Task: estimate the mBEEF result for NaLiNb2Te4 (sodium lithium niobium telluride) [P-3m1, trigonal].
Answer: CBM effective mass 0.52 m0

Task: estimate the WC result for H3GaNF3 [Aem2, orthorhombic] (+2.25% isotropic strain within the (010) plane).
Answer: CBM effective mass 0.55 m0

Task: estimate the rVV10 result for NbSnPtTe6 [R3].
Answer: E_f -0.23 eV atom⁻¹

Task: estimate the GGA-PBEsol result for Na2AlNiO4 (sodium aluminum nickel oxide) [P2/m, monoclinic] (remark: not the ground state).
Answer: net spin moment 0.00 μ_B/atom

Task: estimate the PET-OMAD-S (machine-learned potential) result for the Ti-Ru compound Ti5Ru6 [Immm, orthorhombic] (+2% isotropic strain within the (100) plane).
Answer: strain-induced change in total energy 9.250 meV/atom and half-trace of the in-plane stress tensor (compression negative) 4.993 GPa

Q: What does rSCAN give for TaVNi6 [Pmm2] (+3.6% biaxial strain in the (010) plane)?
A: The theoretical VBM–CBM gap is 0.00 eV.

Q: What does r²SCAN give for MgZnGa2Al2O8 [Imm2] (-0.5% biaxial strain in the (001) plane)?
A: The median photon energy of the optical transitions is 11.98 eV, the strain-induced change in total energy is 0.442 meV/atom and the half-trace of the in-plane stress tensor (compression negative) is -1.309 GPa.

Task: estimate the r²SCAN result for cubic perovskite sodium metaniobate (at p = 4 GPa) (remark: doubtful).
Answer: CBM effective mass 0.42 m0

Q: What does MACE-MPA-0 (machine-learned potential) give for the Fe-Rh-Ni compound Fe5RhNi2 [I4/mmm, tetragonal] (remark: without LO-TO splitting)?
A: The highest-frequency Γ mode without LO–TO splitting is 247 cm^-1.

Q: What does SevenNet-0 (machine-learned potential) give for the Mg-Au-Zn compound MgAu2Zn6 [C2/m, monoclinic]?
A: The E_f is -0.20 eV atom⁻¹.

Task: estimate the GGA-PBEsol result for the Co-Ni-Ag compound CoNiAg2 [P-6m2, hexagonal].
Answer: average volume per atom 13.7 Å³/atom

Task: estimate the r²SCAN result for the Ba-Au-Ga compound BaAuGa2 [Cmcm, orthorhombic] (keeping the BaCuGa2 lattice).
Answer: avg. NN distance r_NN 2.777 Å and mean distance d_avg of the 6 nearest atoms from the Au site 2.587 Å